First-principles data

LDA predicts that ordered In0.6Ga0.4P (I-4m2, #119) has a mean electron mass of 0.08 m_e.

LDA (VWN) predicts that 2H-tungsten(IV) sulfide (P63/mmc, #194) (-1.5% biaxial strain parallel to (0001)) has a mean electron mass of 0.51 m_e.

LDA gives WMo2S5Se (P3m1, #156) a mean electron mass of 0.57 m_e.

PBEsol predicts that ordered Cd0.2Mg0.8S (R3m, #160) has a mean electron mass of 0.24 m_e.

PBE gives a two-dimensional structure of ordered WSe1.5Te0.5 (uniaxial strain of +2.25% in the sheet plane, transverse to the shortest primitive vector, no Poisson relaxation) (remark: doubtful: the k-points may have missed a band edge, or a crossing of bands) a mean electron mass of 0.35 m_e.

PBE predicts that PdPtF8 (C2, #5) (remark: doubtful: the k-points may have missed a band edge, or a crossing of bands) has a mean electron mass of 3.67 m_e.

PBE gives VMn2BiO7 (Cm, #8) (+1% biaxial strain parallel to (001)) a mean electron mass of 0.87 m_e.

PBEsol gives Ta2LiCsO6 (Fm-3m, #225) a mean electron mass of 0.39 m_e.

PBEsol predicts that α-lanthanum metaborate (+2.4% biaxial strain parallel to (001)) (remark: doubtful) has a mean electron mass of 8.07 m_e.

RPBE predicts that sodium yttrium sulfide (R-3m, #166) has a mean electron mass of 0.62 m_e.

PBE predicts that copper monochloride (F-43m, #216) (in the CuBr lattice) (remark: doubtful: the gap is so narrow that the bands may be inverted) has a mean electron mass of 0.19 m_e. In experiments on unstrained CuCl (zinc blende, F-43m), the electron mass is 0.42 m_e.

LDA gives ordered Sc0.75In0.25N (C2/m, #12) (-0.5% biaxial strain parallel to (001)) a mean electron mass of 0.46 m_e.

MS2 predicts that AlGaSc2O6 (R3, #146) (-3% biaxial strain parallel to (0001)) has a mean electron mass of 2.12 m_e.

r2SCAN predicts that TiZrCa2O4S2 (I4mm, #107) (remark: doubtful) has a mean electron mass of 0.66 m_e.

r2SCAN predicts that HfSi2N4 (Cc, #9) has a mean electron mass of 0.52 m_e.

r2SCAN gives Cs2PbSnBr6 (Fm-3m) (-0.8% uniaxial strain along [001]) (remark: doubtful: the result may have an error that comes from the set-up or the analysis) a mean electron mass of 0.19 m_e.

LDA gives 33R-carborundum (R3m, #160) a mean electron mass of 0.49 m_e. Experiment gives SiC (alpha, wurtzite, P63mc) an electron mass of 0.6 m_e (300 K).

PBE gives a sheet of Ga4N3Cl3 a mean electron mass of 0.32 m_e.

PBEsol predicts that LiBiO3 (R3c) has a mean electron mass of 0.49 m_e.

r2SCAN gives ordered Hf0.5Ti0.5O2 (R-3m, #166) a mean electron mass of 1.18 m_e.

PBEsol predicts that magnesium difluoride (P6222, #180) has a mean electron mass of 0.69 m_e.

PBEsol predicts that ordered AlP0.75As0.25 (Amm2, #38) has a mean electron mass of 0.30 m_e.

rev-vdW-DF2 predicts that TiNiP2S6 (C2) (remark: doubtful) has a mean electron mass of 1.33 m_e.

PBE gives V3MnLi2O8 (R3m, #160) (at 8 GPa) (remark: doubtful: the gap is so narrow that the bands may be inverted) a mean electron mass of 1.63 m_e.